Simulation summary

Formula  Case  Functional  Remark  d_min(H_ads-Hf_surf) [Å]  Largest Δr(C–H) upon adsorption [Å]  Largest change in C-C bond length on adsorption [Å]
C2H6 adsorbed on bare monoclinic HfO2(001)  coverage 0.95 per nm², intact  r²SCAN+rVV10  the surface is metastable, as it has a lower form  2.40  0.016  -0.006